With MACE-MPA-0 (machine-learned potential), we obtain for K3RbS4Se [R3m] a transverse speed of sound in a polycrystal of 1.693 km/s and an elastic Debye temperature of 175.6 K.